{"formula": "bilayer of MoSiGeN4 (N-Si-N-Mo-N-Ge-N from the bottom) on MoSiGeN4 (N-Ge-N-Mo-N-Si-N from the bottom) sliding from AbBcBbA BaAcAaB to AbBcBbA CbBaBbC stacking", "case": "bottom-up stacking notation, uppercase anions", "xc": "r2SCAN+rVV10", "remark": "not checked against measurements", "lattice const. (fixed to the 1L value) [Å]": 2.942, "absolute value of the vacuum potential step across an isolated MoSiGeN4 layer held at this lattice [V]": 0.527, "interlayer binding energy (in AbBcBbA BaAcAaB stacking) [meV/Å²]": 29.87, "sliding barrier (out of AbBcBbA BaAcAaB stacking) [meV per unit cell]": 49.94, "sliding barrier per area (out of AbBcBbA BaAcAaB stacking) [meV/Å²]": 6.661, "sliding barrier (out of AbBcBbA CbBaBbC stacking) [meV per unit cell]": 0.53}
{"formula": "parallel-stacked bilayer H-WTe2 sliding from AbA BcB to AbA CaC", "case": "bottom-up stacking notation, uppercase anions", "xc": "r2SCAN+rVV10", "lattice const. (fixed to the 1L value) [Å]": 3.541}
{"formula": "a 6-layer stack of BN in Ab Ca Bc Ca Ab Bc stacking", "case": "sites lettered from the bottom, anions in capitals", "xc": "DFT-LDA", "remark": "not checked against measurements", "lattice const. (fixed to the 1L value) [Å]": 2.489, "electrostatic potential jump from the vacuum below to the vacuum above [mV]": 147.7, "vertical 2D polarization (up is positive) [pC/m]": 1.308}
{"formula": "monolayer AlInTe3 in the α-In2Se3 structure with atomic sequence Te–Al–Te–In–Te from bottom to top", "case": "relaxed from polar initial positions, fourfold metal on the lower side, sixfold on the upper", "xc": "DFT (PBEsol)", "remark": "not checked against measurements; another form is lower than the polar one", "lattice constant [Å]": 4.209, "separation of the two outermost atomic planes [Å]": 7.06, "middle anion height relative to the mean metal height, up positive [Å]": 0.357, "vertical 2D polarization (up is positive) [pC/m]": -8.92, "ΔV (vacuum above minus vacuum below) [V]": -1.007}
{"formula": "a bilayer of GaSe-type GaInSe2 (Se-Ga-In-Se from the bottom) sliding from AbbA BaaB to AbbA CbbC stacking", "case": "sites lettered from the bottom, anions in capitals", "xc": "rev-vdW-DF2", "remark": "not checked against measurements", "lattice const. (fixed to the 1L value) [Å]": 3.904, "change in the electrostatic potential step (top vacuum minus bottom vacuum) [mV]": -10.1, "2D ferroelectric polarization (half the magnitude of the out-of-plane dipole change per area on switching) [pC/m]": 0.045}
{"formula": "a parallel bilayer of MoGe2N4 sliding from AbBcBbA BcCaCcB to AbBcBbA CaAbAaC stacking", "case": "sites lettered from the bottom, anions in capitals", "xc": "rev-vdW-DF2", "remark": "not checked against measurements", "lattice const. (fixed to the 1L value) [Å]": 3.010, "change in the electrostatic potential step (top vacuum minus bottom vacuum) [mV]": -213.8, "2D ferroelectric polarization (half the magnitude of the out-of-plane dipole change per area on switching) [pC/m]": 0.947, "ideal interlayer shear strength [MPa]": 518, "single-layer 2D elastic constant C11 [N/m]": 443.7, "single-layer 2D elastic constant C12 [N/m]": 139.4}
{"formula": "bilayer of GaSe-type GaInS2 (S-Ga-In-S from the bottom) on GaSe-type GaInS2 (S-In-Ga-S from the bottom) sliding from AbbA BccB to AbbA CaaC stacking", "case": "bottom-up stacking notation, uppercase anions", "xc": "optB86b-vdW", "remark": "not checked against measurements", "lattice const. (fixed to the 1L value) [Å]": 3.724, "change in the electrostatic potential step (top vacuum minus bottom vacuum) [mV]": 12.8, "2D ferroelectric polarization (half the magnitude of the out-of-plane dipole change per area on switching) [pC/m]": 0.057, "ideal interlayer shear strength [MPa]": 338, "single-layer 2D elastic constant C11 [N/m]": 70.1, "single-layer 2D elastic constant C12 [N/m]": 18.3}
{"formula": "antiparallel bilayer of CdI2-type ZnCl2 on HfS2 sliding from AbC AcB to AbC BaC stacking", "case": "site letters run upward, cations lowercase and anions uppercase, layers constrained to equal in-plane lattice constants", "xc": "r2SCAN+rVV10", "remark": "not checked against measurements", "lattice constant [Å]": 3.589, "biaxial strain in the HfS2 layer [%]": -1.05, "biaxial strain of the CdI2-type ZnCl2 layer [%]": 1.77, "change in the electrostatic potential step (top vacuum minus bottom vacuum) [mV]": -24.3, "2D ferroelectric polarization (half the magnitude of the out-of-plane dipole change per area on switching) [pC/m]": 0.108, "work of separation of the AbC AcB stacked bilayer [meV Å⁻²]": 14.45}
{"formula": "bilayer of BiTeCl (Cl-Bi-Te from the bottom) on BiTeCl (Te-Bi-Cl from the bottom) sliding from AbC AcB to AbC BaC stacking", "case": "bottom-up stacking notation, uppercase anions", "xc": "DFT-LDA", "remark": "not checked against measurements", "lattice const. (fixed to the 1L value) [Å]": 4.183, "change in the electrostatic potential step (top vacuum minus bottom vacuum) [mV]": 135.6, "2D ferroelectric polarization (half the magnitude of the out-of-plane dipole change per area on switching) [pC/m]": 0.600, "sliding energy barrier [meV per unit cell]": 24.08, "interlayer sliding barrier per unit area [meV Å⁻²]": 1.589, "ideal interlayer shear strength [MPa]": 349}
{"formula": "an antiparallel bilayer of GaSe-type AlSe on HfSe2 sliding from AbC AccA to AbC BaaB stacking", "case": "sites lettered from the bottom, anions in capitals, strained to a common lattice", "xc": "optB86b-vdW", "remark": "not checked against measurements", "lattice constant [Å]": 3.740, "change in the electrostatic potential step (top vacuum minus bottom vacuum) [mV]": -85.1, "2D ferroelectric polarization (half the magnitude of the out-of-plane dipole change per area on switching) [pC/m]": 0.377}
{"formula": "a 6-layer stack of WSe2 in AbA BcB CaC BcB AbA BcB stacking", "case": "sites lettered from the bottom, anions in capitals", "xc": "rev-vdW-DF2", "remark": "not checked against measurements", "lattice const. (fixed to the 1L value) [Å]": 3.299, "electrostatic potential jump from the vacuum below to the vacuum above [mV]": -53.5, "vertical 2D polarization (up is positive) [pC/m]": -0.474}
{"formula": "a bilayer of H-MoSTe (Te-Mo-S from the bottom) on MoSe2 sliding from AbA BcB to AbA CaC stacking", "case": "sites lettered from the bottom, anions in capitals, strained to a common lattice", "xc": "optB86b-vdW", "remark": "not checked against measurements", "lattice constant [Å]": 3.314, "change in the electrostatic potential step (top vacuum minus bottom vacuum) [mV]": 77.1, "2D ferroelectric polarization (half the magnitude of the out-of-plane dipole change per area on switching) [pC/m]": 0.341}
{"formula": "a parallel bilayer of MgCl2 on GaS sliding from AbbA BcA to AbbA CaB stacking", "case": "sites lettered from the bottom, anions in capitals, strained to a common lattice", "xc": "optB86b-vdW", "remark": "not checked against measurements", "lattice constant [Å]": 3.603, "change in the electrostatic potential step (top vacuum minus bottom vacuum) [mV]": -2.0, "2D ferroelectric polarization (half the magnitude of the out-of-plane dipole change per area on switching) [pC/m]": 0.009, "peak interlayer shear stress (out of AbbA CaB stacking) [MPa]": 239}
{"formula": "parallel bilayer of GaSe-type AlSe on GaSe sliding from AbbA BccB to AbbA CaaC stacking", "case": "site letters run upward, cations lowercase and anions uppercase, layers constrained to equal in-plane lattice constants", "xc": "DFT-LDA", "remark": "not checked against measurements", "lattice constant [Å]": 3.701, "change in the electrostatic potential step (top vacuum minus bottom vacuum) [mV]": 31.5, "2D ferroelectric polarization (half the magnitude of the out-of-plane dipole change per area on switching) [pC/m]": 0.139, "sliding barrier (out of AbbA CaaC stacking) [meV per unit cell]": 13.76, "sliding barrier per area (out of AbbA CaaC stacking) [meV/Å²]": 1.160, "sliding barrier (out of AbbA BccB stacking) [meV per unit cell]": 12.81}
{"formula": "HfS2-supported PtSSe layer (Se-Pt-S bottom to top) under the AbC AbC → AbC BcA sliding transition", "case": "site letters run upward, cations lowercase and anions uppercase, layers constrained to equal in-plane lattice constants", "xc": "DFT-LDA", "remark": "not checked against measurements", "lattice constant [Å]": 3.580, "change in the electrostatic potential step (top vacuum minus bottom vacuum) [mV]": 68.8, "2D ferroelectric polarization (half the magnitude of the out-of-plane dipole change per area on switching) [pC/m]": 0.305, "ΔE_slide out of AbC AbC stacking [meV per unit cell]": 32.24, "sliding barrier normalized by interface area, out of AbC AbC stacking [meV Å⁻²]": 2.904, "sliding energy barrier from AbC BcA stacking [meV per unit cell]": 6.19}
{"formula": "In2S3 bilayer (α-In2Se3 type) with the upper layer fourfold side down on the lower layer fourfold side up, sliding from AcBbA BcCaB to AcBbA CaAbC", "case": "1 GPa pressure applied perpendicular to the layers, first letter is the lowest site, anion sites in capitals", "xc": "rev-vdW-DF2", "remark": "not checked against measurements; a layer's own planes slip at some shifts, so it may keep its form only by symmetry", "lattice const. (fixed to the 1L value) [Å]": 3.891, "change in the electrostatic potential step (top vacuum minus bottom vacuum) [mV]": -26.3, "2D ferroelectric polarization (half the magnitude of the out-of-plane dipole change per area on switching) [pC/m]": 0.116, "ideal interlayer shear strength [MPa]": 541}
{"formula": "an antiparallel bilayer of WGe2N4 sliding from AbBcBbA BaAcAaB to AbBcBbA CbBaBbC stacking", "case": "sites lettered from the bottom, anions in capitals", "xc": "DFT-LDA", "remark": "not checked against measurements", "lattice const. (fixed to the 1L value) [Å]": 2.982, "sliding barrier (out of AbBcBbA BaAcAaB stacking) [meV per unit cell]": 48.61, "sliding barrier per area (out of AbBcBbA BaAcAaB stacking) [meV/Å²]": 6.310, "sliding barrier (out of AbBcBbA CbBaBbC stacking) [meV per unit cell]": 0.60, "peak interlayer shear stress (out of AbBcBbA BaAcAaB stacking) [MPa]": 1304}
{"formula": "ZrSe2-supported SnSSe layer (Se-Sn-S bottom to top) under the AbC AbC → AbC BcA sliding transition", "case": "site letters run upward, cations lowercase and anions uppercase, layers constrained to equal in-plane lattice constants", "xc": "r2SCAN+rVV10", "remark": "not checked against measurements", "lattice constant [Å]": 3.763, "biaxial strain in the ZrSe2 layer [%]": -0.76, "biaxial strain of the SnSSe (Se-Sn-S from the bottom) layer [%]": 0.70, "absolute value of the vacuum potential step across an isolated SnSSe layer held at this lattice [V]": 0.301, "change in the electrostatic potential step (top vacuum minus bottom vacuum) [mV]": -71.5, "2D ferroelectric polarization (half the magnitude of the out-of-plane dipole change per area on switching) [pC/m]": 0.316}
{"formula": "two-layer MoSSe stack with atomic planes S, Mo, Se, Se, Mo, S from bottom to top, under interlayer sliding from AbA BcB into AbA CaC stacking", "case": "ε_biaxial = +4%, registry given bottom first, anions in caps", "xc": "optB86b-vdW", "remark": "not checked against measurements", "a (fixed at the monolayer value for the given strain) [Å]": 3.354, "change in the electrostatic potential step (top vacuum minus bottom vacuum) [mV]": 107.6, "2D ferroelectric polarization (half the magnitude of the out-of-plane dipole change per area on switching) [pC/m]": 0.476, "single-layer 2D elastic constant C11 [N/m]": 94.4, "single-layer 2D elastic constant C12 [N/m]": 22.3}
{"formula": "bilayer of GaSe-type GaInS2 (S-Ga-In-S from the bottom) on GaSe sliding from AbbA BaaB to AbbA CbbC stacking", "case": "site letters run upward, cations lowercase and anions uppercase, layers constrained to equal in-plane lattice constants", "xc": "DFT-LDA", "remark": "not checked against measurements", "lattice constant [Å]": 3.684, "change in the electrostatic potential step (top vacuum minus bottom vacuum) [mV]": 2.1, "2D ferroelectric polarization (half the magnitude of the out-of-plane dipole change per area on switching) [pC/m]": 0.009, "ΔE_slide from AbbA CbbC stacking [meV per unit cell]": 16.18, "sliding barrier per area (out of AbbA CbbC stacking) [meV/Å²]": 1.377, "sliding energy barrier per cell from AbbA BaaB stacking [meV per unit cell]": 14.75}
{"formula": "HfSSe on ZrS2 with the S plane at the interface (S-Hf-Se upward), sliding from AbC AcB to AbC BaC stacking", "case": "site letters run upward, cations lowercase and anions uppercase, layers constrained to equal in-plane lattice constants", "xc": "r2SCAN+rVV10", "remark": "not checked against measurements", "lattice constant [Å]": 3.682, "biaxial strain in the ZrS2 layer [%]": 0.14, "biaxial strain of the HfSSe (S-Hf-Se from the bottom) layer [%]": -0.14, "absolute value of the vacuum potential step across an isolated HfSSe layer held at this lattice [V]": 0.052, "change in the electrostatic potential step (top vacuum minus bottom vacuum) [mV]": -44.6, "2D ferroelectric polarization (half the magnitude of the out-of-plane dipole change per area on switching) [pC/m]": 0.197}
{"formula": "HfS2-supported HfSSe layer (Se-Hf-S bottom to top) under the AbC AbC → AbC BcA sliding transition", "case": "site letters run upward, cations lowercase and anions uppercase, layers constrained to equal in-plane lattice constants", "xc": "r2SCAN+rVV10", "remark": "not checked against measurements", "lattice constant [Å]": 3.656, "biaxial strain in the HfS2 layer [%]": 0.80, "biaxial strain of the HfSSe (Se-Hf-S from the bottom) layer [%]": -0.83, "absolute value of the vacuum potential step across an isolated HfSSe layer held at this lattice [V]": 0.040, "change in the electrostatic potential step (top vacuum minus bottom vacuum) [mV]": 29.8, "2D ferroelectric polarization (half the magnitude of the out-of-plane dipole change per area on switching) [pC/m]": 0.132}
{"formula": "a parallel bilayer of MgBr2 on HfSe2 sliding from AbC AbC to AbC BcA stacking", "case": "sites lettered from the bottom, anions in capitals, strained to a common lattice", "xc": "r2SCAN+rVV10", "remark": "not checked against measurements", "lattice constant [Å]": 3.774, "biaxial strain in the HfSe2 layer [%]": 0.68, "biaxial strain in the MgBr2 layer [%]": -1.23, "change in the electrostatic potential step (top vacuum minus bottom vacuum) [mV]": -42.7, "2D ferroelectric polarization (half the magnitude of the out-of-plane dipole change per area on switching) [pC/m]": 0.189, "interlayer binding energy for AbC AbC stacking [meV Å⁻²]": 13.64}
{"formula": "bilayer of MoSiGeN4 (N-Si-N-Mo-N-Ge-N from the bottom) on WSi2N4 sliding from AbBcBbA BcCaCcB to AbBcBbA CaAbAaC stacking", "case": "site letters run upward, cations lowercase and anions uppercase, layers constrained to equal in-plane lattice constants", "xc": "r2SCAN+rVV10", "remark": "not checked against measurements", "lattice constant [Å]": 2.917, "biaxial strain in the WSi2N4 layer [%]": 0.76, "biaxial strain of the MoSiGeN4 (N-Si-N-Mo-N-Ge-N from the bottom) layer [%]": -0.85, "absolute value of the vacuum potential step across an isolated MoSiGeN4 layer held at this lattice [V]": 0.576, "change in the electrostatic potential step (top vacuum minus bottom vacuum) [mV]": -291.5, "2D ferroelectric polarization (half the magnitude of the out-of-plane dipole change per area on switching) [pC/m]": 1.290}